Simulation summary

Ta3Nb4N7 (I4/mmm, #139), I4/mmm order with 38% unlike pairs / PET-OMat-S (machine-learned potential) / formation enthalpy: -0.98 eV per atom
AgCuSc2S4 (I-4) / PBEsol / formation enthalpy: -1.15 eV per atom
Sb2Co2Al2O9 (Pbam) / PBE+U / magnetic moment: 0.00 μB/atom
zinc-blende iron mononitride (F-43m, #216), +0.8% uniaxial strain along [110] / optB88-vdW / calculated band gap: 0.00 eV
LaYGa2O6 (R32, #155), at 15 GPa / PBE / me*: 0.56 m_e
carbon (Fd-3m, #227) / B3LYP / calculated min. direct gap: 7.433 eV [experimental value: smallest direct gap 7.12 eV (diamond, single crystal, 133 K, reflectance)]
ZrMoCoSi2 (I-4m2, #119), +1% biaxial strain in the (001) plane / PBEsol / N(E) within ~0.2 eV of EF: 1.041 states/eV per atom / spin polarisation near the Fermi level: -25.17 % / highest spin magnetic moment among all atomic sites: 0.649 μB / elastic strain energy: 1.836 meV/atom / average in-plane stress (tensile positive): 1.745 GPa
C54 RuAl2, +1% uniaxial strain along [100] / r2SCAN / lowest zone-center optical phonon frequency (negative if imaginary): 128.5 cm-1